Simulation summary

the transition state of the gas-phase oxidative addition Ir(CH2CHCH2)(CO)2 + SiH2Cl2 → Ir(CH2CHCH2)(SiH2Cl)Cl(CO)2, singlet path | ωB97X-D3(BJ) | imaginary frequency magnitude: 136 1/cm | Hirshfeld fragment charge (first reactant): 0.12 e
activated complex of the gas-phase reaction in which Si₂H₆ silylates Al(CH₃)₂Cl to yield Al(SiH₃)(CH₃)Cl and SiH₃CH₃, on the singlet potential energy surface | ωB97X-D3(BJ) | imaginary frequency magnitude: 348 1/cm | Al–Si distance for the extra bond between the two reactants: 2.57 Å | MBO(Al–Si) for the additional bond between reactants 1 and 2: 0.35 | Hirshfeld fragment charge (first reactant): -0.04 e
transition state of the gas-phase reaction Al(CH3CH(CH3)O)(CH3)2 + Si(O)(OSiH3)3 → Al(CH3CH(CH2)O)(CH3)2 + Si(OH)(OSiH3)3, doublet path; second reactant: a molecular model of a non-bridging oxygen, which is an Si-O radical; surface modeled: silica | ωB97X-D3(BJ) | imaginary frequency magnitude: 1203 1/cm | Al–O distance for the extra bond between the two reactants: 1.86 Å | MBO(Al–O) for the additional bond between reactants 1 and 2: 0.65 | Hirshfeld fragment charge (first reactant): 0.17 e | summed atomic spin populations Σρ_spin of the reactant 1 fragment: 0.81
TS for the gas-phase reaction of Si(OCH₃)₃(CH₂CH₂CH₃) with cyclo[OSiH₂OSiH₂OSiH₂] to give Si(OCH₃)₂(CH₂CH₂CH₃)(OSiH₂OSiH₂OSiH₂OCH₃), singlet path, step 2 of 2; second reactant: a molecular model of a siloxane ring of three Si; surface modeled: silica | ωB97X-D3(BJ) | imaginary frequency magnitude: 74 1/cm | O–Si distance for the extra bond between the two reactants: 2.10 Å | MBO(O–Si) for the additional bond between reactants 1 and 2: 0.34 | Hirshfeld fragment charge (first reactant): 0.19 e
transition state of the gas-phase ligand exchange Ir(EtCp)(chd) + AlCl3 → Ir(chd)Cl + Al(EtCp)Cl2, singlet path, step 1 of 2; chd: 1,3-cyclohexadiene | ωB97X-D3(BJ) | imaginary frequency magnitude: 76 1/cm | Hirshfeld fragment charge (first reactant): 0.34 e
transition state of the gas-phase protolysis RuCp2 + HCl → RuCpCl + CpH, on the singlet potential energy surface | ωB97X-D3(BJ) | imaginary frequency magnitude: 409 1/cm | Hirshfeld fragment charge (first reactant): 0.52 e
transition state of the gas-phase reaction Si(CH3)3(N(CH3)2) + Si(OH)(NH2)3 → Si(CH3)3(OSi(NH2)3) + HN(CH3)2, singlet path; second reactant: a molecular model of a silanol on nitride; surface modeled: silicon nitride | ωB97X-D3(BJ) | imaginary frequency magnitude: 165 1/cm | Hirshfeld fragment charge (first reactant): 0.30 e
the transition state of the gas-phase oxidative addition Ir(CH2CHCH2)(CO)3 + HCl → IrH(CH2CHCH2)Cl(CO)3, singlet path | ωB97X-D3(BJ) | imaginary frequency magnitude: 707 1/cm | Hirshfeld fragment charge (first reactant): 0.06 e